Calculated properties

hexagonal titanium diboride (P6/mmm), Ga diffusing by the vacancy mechanism, on the Ti sublattice, in a pair with one Ti vacancy
functional: RPBE on r2SCAN geometries
remark: not checked against measurements; may not be converged with the cell's size
E_b(solute–vacancy), with E_b > 0 for attraction: 0.19 eV

ordered Hf₀.₅Zr₀.₅O₂ (Pc), Rh incorporated on the Hf sublattice (Rh_Hf), total spin moment of 1 μB in the -4 charge state and 0 μB in the -5 charge state, with a metastable structure in the -5 charge state
functional: r2SCAN meta-GGA
remark: it has rearranged away from the named sites; one charge is never the lowest (negative U); the host also self-traps holes; such energies were too low in their lab check
vertical PL energy, valence band hole captured by the defect at q = -5: 3.14 eV

S-site-doped 2H-MoS₂ (P63/mmc) with an atomic ratio P/(S + P) of 2.08% (7.7×10²⁰ cm⁻³), non-SOC calculation, bulk layered phase, ordered array of charge-neutral dopants, undoped lattice constants from r2SCAN+rVV10
functional: TASK on r2SCAN+rVV10 geometries
remark: not checked against measurements
energy of the conduction valley at K relative to the valley between Γ and K (undoped host): -0.072 eV
change on doping in the energy of the conduction valley at K relative to the valley between Γ and K: 0.011 eV

Zn₂SnO₄ (P₄₁₂₂) doped to 3.1×10²¹ cm⁻³ with Ta on the Zn sublattice (12.5% of sites), dopants: neutral and periodic, site neighbors: 6 O, lattice: undoped r2SCAN, site symmetry: 1, SOC: off
functional: HSE06 on r2SCAN geometries
remark: not checked against measurements; the conduction band edge is ill-defined
energy shift upon doping of the lowest majority-spin level of the split conduction band minimum: -1.684 eV
spectral weight of the lowest sublevel of the split conduction band edge (majority spin): 42 %
doping-induced shift of the second-lowest sublevel of the split conduction band edge (majority spin): 0.843 eV
spectral weight of the second-lowest level into which the conduction band edge splits, majority spin: 47 %

beta-Si3N4 (P63/m), Ge on Si's site next to P on Si's site, net spin 1 μB at charge 0 and 0 μB at charge -1, in a metastable form at charge 0
functional: DD-r2SCAN
remark: one charge is never the lowest (negative U); it has rearranged away from the named sites
(0/-1) acceptor level above the valence band: 3.47 eV
(0/-1) acceptor level below the conduction band: 3.48 eV

gaseous InFCl, name: chlorofluoroindium
functional: binary-encounter-Bethe (BEB) theory on G0W0 levels//ωB97X-D3(BJ)
remark: not checked against measurements
total ionization cross section at an incident electron energy of 10 eV: 0.0256 Å²
total ionization cross section at an incident electron energy of 12 eV: 0.199 Å²
total ionization cross section at an incident electron energy of 15 eV: 1.21 Å²
total ionization cross section at an incident electron energy of 20 eV: 3.08 Å²
total ionization cross section at an incident electron energy of 30 eV: 5.55 Å²
total ionization cross section at an incident electron energy of 50 eV: 7.92 Å²

the gas-phase ligand exchange NbCl5 + GeH4 → NbHCl4 + GeH3Cl
functional: ωB97X-D3(BJ)
d(Nb-Cl) for the reacting bond of reactant 1: 2.30 Å
Mayer bond index for the Nb-Cl bond that reacts in the first reactant: 1.13
Nb partial charge in the first reactant (Hirshfeld scheme): 0.74 e
r(Ge-H) for the reacting bond of reactant 2: 1.53 Å
second-reactant Mayer bond order for the Ge–H bond that undergoes reaction: 0.96
Hirshfeld partial charge on the Ge atom of the second reactant: 0.24 e

cubic carbon (Fd3̄m), substitutional Ba (Ba_C), defect charge -2, conc. 1E20 cm-3, temp. 300 K, relaxation-time approx., w/o free-carrier scattering
functional: r2SCAN + T-matrix and Boltzmann transport
remark: this method missed its lab check on dopants that give free carriers
upper cutoff frequency for 50% of the cumulative phonon thermal conductivity: 11 THz
phonon mean free path (MFP) at which cumulative κ reaches 50% of the total: 140 nm